Simulation summary

Compound & Case & Method & Remark & Result \\
\hline
clean Si(001)-(2×1) & reaction SiCl4(g) → SiCl3* + Cl* (dissociative adsorption; the two halves go to the two atoms of one dimer) at whichever two nearby dimer atoms give the lowest path (bare Si and bare Si), cell cross-section 2.36 nm² parallel to the surface & HSE06-D3(BJ)//r2SCAN+rVV10 & not checked against measurements & adsorption energy before reaction (negative if bound) -0.61 eV; reaction energy (from the separated reactants to the product) -2.80 eV \\
α-cristobalite SiO2(101) with 4.9 F per nm² & etch step (*O)2SiF2 + HF(g) → (*O)SiF3 + *OH (HF breaking the Si-O back bond; once the site has reacted with 1 HF), 1.63 nm² cell & r2SCAN+rVV10 & not checked against measurements & adsorption energy before reaction (negative if bound) -0.27 eV; reaction energy (from the separated reactants to the product) -0.28 eV; reaction energy (from the separated reactants to the product, at the best site found) -0.52 eV \\
otherwise H-covered Si(001)-(2×1) with SB steps (rebonded) & reaction SiH3CH3(g) → SiH2CH3* + H* (dissociative adsorption; SiH2CH3 goes to the Ge atom and H to the Si atom) at two neighbouring rebonded atoms at a step's foot (bare Si and bare Ge), cell cross-section 4.73 nm² parallel to the surface & RPBE//r2SCAN+rVV10 & not checked against measurements & adsorption energy before reaction (negative if bound) -0.06 eV; reaction energy (from the separated reactants to the product) -1.78 eV \\